(CH3)3CNH2 adsorbed on the Si-terminated (112) surface of tetragonal MoSi2 | r²SCAN+rVV10//rev-vdW-DF2 (remark: the same calculation in rev-vdW-DF2 missed its lab check on binding energies) | ΔG of adsorption at 200 °C and a pressure of 10 Pa, harmonic adsorbate model -0.17 eV | ΔG of adsorption at 300 °C and a pressure of 10 Pa, harmonic adsorbate model 0.09 eV | ΔG of adsorption at 400 °C and a pressure of 10 Pa, harmonic adsorbate model 0.35 eV
parallel bilayer of SnS2 on GaS midway between AbbA BcA and AbbA CaB stacking, stacking notation starts at the bottom, capitals mark anions, common in-plane lattice imposed on the layers | rev-vdW-DF2 (remark: not checked against measurements; sensitive to the choice of valence shells) | total-energy difference E_tot − E_tot(AbbA BcA) 15.60 meV per unit cell | van der Waals gap (distance between facing atomic planes) 3.176 Å
Si3N4, Si PKA, β-Si3N4 type, site 4-fold coordinated by N, 182-atom simulation cell at 0 K, initial velocity along [-0.9 -0.1 1 -0.09], 56° from head-on with a bonded atom, N lying 3.0 Å along the initial line of flight and 1.3 Å off it | r²SCAN molecular dynamics | maximum kinetic energy of any atom other than the PKA at a recoil energy of 88.7 eV 5.0 eV
Zn in place of one Al atom 2.1 Å below the Al/Ni-terminated NiAl(110) surface | r²SCAN+rVV10 on rescaled rev-vdW-DF2 geometries (remark: the same calculation in rev-vdW-DF2 missed its lab check on pure metals) | energy to replace one aluminum atom with zinc using the elemental solids as reservoirs 0.93 eV | ΔE_seg (this site minus the equivalent site at 4.2 Å depth) 0.11 eV
TiN(111) with a full monolayer of O at the next-layer N lattice sites and 1/3 ML H bonded to O, butylphosphonic acid adsorbed, supercell area of 0.93 nm² | transition-state theory on optB88-vdW//r²SCAN+rVV10 (remark: not checked against measurements) | molecular desorption activation energy from the local Arrhenius slope at 250 °C 1.60 eV | log10 k_des (k_des in s⁻¹) for desorption of the intact molecule at 150 °C 0.7 | log10 k_des (k_des in s⁻¹) for desorption of the intact molecule at 250 °C 4.4 | log10 k_des (k_des in s⁻¹) for desorption of the intact molecule at 350 °C 6.8 | log10 k_des (k_des in s⁻¹) for desorption of the intact molecule at 450 °C 8.6
gas-phase reaction GaHF2 → GaHF + F | a collision-limit estimate on r²SCAN-D4//PBE0-D3(BJ) (remark: not checked against measurements) | upper-bound log10 k(p→∞) at 200 °C, with k in s⁻¹ -40.5 | upper-bound log10 k(p→∞) at 300 °C, with k in s⁻¹ -30.4 | upper-bound log10 k(p→∞) at 400 °C, with k in s⁻¹ -23.4
gaseous HfCpCl, name: chloro(cyclopentadienyl)hafnium | ωB97X-D3(BJ) (remark: a ground state's spin is unsure) | distance from the Hf centre to the nearest ligand C atom 2.486 Å | longest Hf–C distance from the central atom to a ligand 2.517 Å | Hf–Cl interatomic distance 2.343 Å | Cl–Hf–Cp bond angle 179 °
gas-phase dissociative ionization e⁻ + Mo(NMe2)3 → Mo(NMe2)2 + NMe2⁺ + 2 e⁻ | ωB97M-V//ωB97X-D3(BJ) (remark: not checked against measurements; a ground state's spin is unsure; the ion is taken intact, though it has a lower isomer) | minimum energy thermochemically required for the reaction at 0 K 11.96 eV